DFT results

At the HSE06 level, an In-on-Ba antisite defect (In_Ba) in Ba3In2O6 (space group #139) (2a (0, 0, 0)) shows a (+1/0) defect level above the top of the valence band of 2.09 eV and a (+1/0) defect level below the bottom of the conduction band of 0.01 eV.
According to HSE06, the (110) surface of Ca4P2Te (space group I-42d) (ending in half a plane of Te over Ca, from the bulk band edges) has an electron affinity of 1.9 eV.
At the r²SCAN level, the (100) surface of CuAlO(AsO4) (space group P21/c) (ending in Cu over O, from the bulk band edges) shows an electron affinity of 5.9 eV.
At the r²SCAN level, CrNiAs (space group #189) shows a Ni–As nearest-neighbor distance of 2.35 Å and a Cr–As nearest-neighbor distance of 2.52 Å.
According to r2SCAN with HSE06 band edges, interstitial Rb (Rb_i) in rubidium dihydrogen phosphite (RbH2PO3) (space group #14) (atomic chemical potentials pinned by the products of host decomposition) (remark: further charges may be stable) has a formation energy in the +1 charge state with the Fermi level at the valence band maximum of -2.49 eV.
According to HSE06, the (10-10) surface plane of Ba3MnSn2O9 (space group #164) (terminated by half a plane of O, with BaSnO, 2 O and BaSnO beneath, from the bulk band edges) has an ionization potential of 7.4 eV.
According to r2SCAN with HSE06 band edges, F on O's site in Bi3(TeO6)(BO3) (space group P63) (site 6c at 0.21 0.75 0.34, in the growth that favours it most) has a formation energy in the +1 charge state with the Fermi level at the valence band maximum of -1.46 eV, a formation energy in the 0 charge state with the Fermi level at the valence band maximum of 1.49 eV and a formation energy in the -1 charge state with the Fermi level at the valence band maximum of 3.68 eV.
At the r2SCAN with HSE06 band edges level, dibarium trisilicate (Ba2Si3O8) (space group #14) (remark: only lower bounds) shows a p-type Fermi-level pinning energy relative to the valence band maximum of 0.84 eV.
According to HSE06, the (001) surface plane of CaReO4Cl·2H2O (space group #63) (O-terminated, with CaReO2Cl beneath, from the bulk band edges) has an ionization potential of 8.1 eV.
At the HSE06 level, interstitial O (O_i) in calcite-type scandium borate shows a (+1/0) defect level above the top of the valence band of 0.91 eV, a (+1/0) defect level below the bottom of the conduction band of 5.39 eV, a (0/−2) defect level above the top of the valence band of 2.72 eV and a (0/−2) defect level below the bottom of the conduction band of 3.58 eV.
At the r2SCAN+rVV10 level, the (100) surface plane of PrSbTe (space group #129) (PrSbTe-terminated, with PrSbTe beneath) shows an E_vac − EF of 4.3 eV.
According to r2SCAN+rVV10, the (0001) surface plane of W2SeS3 (space group #187) (S-terminated, with W, S, S, W, S and Se beneath, from the bulk band edges) has an ionization potential of 5.2 eV.
At the r2SCAN+rVV10 with HSE06 band edges level, a Mg vacancy defect (Vac_Mg) in MgCdSe2 (space group #156) shows a ZPL energy for electron capture by the -1 charge state of 1.03 eV, a Franck–Condon relaxation energy on electron trapping by the -1 charge state of 0.50 eV, a ⟨ħω⟩ (e⁻ capture, initial q = -1) of 25 meV, a lower bound to the Huang-Rhys S factor for electron capture at a centre in charge state -1 of 20.3, a classical nonradiative multiphonon (NMP) barrier for electron capture in charge state -1 of 0.14 eV and a peak photon energy emitted if electron capture by the -1 charge state is radiative of 0.53 eV.
At the r2SCAN+rVV10 level, the (100) surface plane of Te2SO7 (space group #31) (O-terminated, with Te beneath) shows an outward displacement of the outermost O atoms relative to the slab centre of 0.11 Å.
At the r2SCAN with HSE06 band edges level, a Li substitutional on Mg (Li_Mg) in Bi6MgO8(SO4)2 (space group #5) (in the growth environment that most promotes this defect) shows a formation energy with the Fermi level at midgap of -0.14 eV.
At the r2SCAN+rVV10 level, the (101) surface plane of cesium tetrachlorochromate(II) (Cs2CrCl4) (space group #139) (terminated by half a plane of Cl, with Cs beneath) shows an outward displacement of the outermost Cl atoms relative to the slab centre of -0.14 Å.
According to r2SCAN+U, the (11-20) surface plane of Bi2NiTiO6 (space group #146) (terminated by 2 O, with O beneath, from the bulk band edges) has an ionization potential of 6.7 eV.
At the HSE06 level, a configurationally random alloy of ZnTe0.378Se0.622 (space group #216) shows a computed VBM–CBM gap of 2.1 eV.
According to HSE06, the (0001) surface of BaSb2O6 (space group P-31m) (ending in half a plane of Ba over 3 O, from the bulk band edges) has an electron affinity of 0.8 eV.
At the DD-RSH-CAM level, a Cl vacancy defect (Vac_Cl) in C8H14ClGaN6S2 (space group #2) shows a (+1/0) defect level above the top of the valence band of 1.87 eV, a (+1/0) defect level below the bottom of the conduction band of 1.66 eV, a (0/−1) defect level above the top of the valence band of 3.37 eV and a (0/−1) defect level below the bottom of the conduction band of 0.16 eV.
According to r2SCAN with HSE06 band edges, a Sr-on-Sc antisite defect (Sr_Sc) in Sr2Sc2(B2O5)(BO3)2 (space group #2) (in the growth environment that most promotes this defect) (remark: further charges may be stable) has a formation energy in the 0 charge state with the Fermi level at the valence band maximum of 2.00 eV and a formation energy in the -1 charge state with the Fermi level at the valence band maximum of 3.57 eV.
At the r²SCAN level, the (001) surface plane of Hf7ZrO16 (space group #2) (terminated by 2 O, with 2 Hf, 2 O, 2 O, 2 Hf, 2 O, 2 O and 2 Hf beneath, from the bulk band edges) shows an ionization potential of 6.9 eV.
According to r2SCAN+rVV10 with HSE06 band edges, an I vacancy defect (Vac_I) in Na2PbI4 (space group #65) (4g (0.24, 0, 0), in the defect's most favourable growth limit) (remark: further charges may be stable) has a formation energy with the Fermi level at midgap of 1.16 eV.
According to r2SCAN with HSE06 band edges, a C substitutional on O (C_O) in Al3O3N (space group #166) (remark: further charges may be stable) has a ZPL energy for electron capture by the 0 charge state of 3.44 eV, a Franck–Condon relaxation energy on electron trapping by the 0 charge state of 3.08 eV, a ⟨ħω⟩ (e⁻ capture, initial q = 0) of 65 meV, a lower bound to the Huang-Rhys S factor for electron capture at a centre in charge state 0 of 47.6 and a classical nonradiative multiphonon (NMP) barrier for electron capture in charge state 0 of 0.01 eV.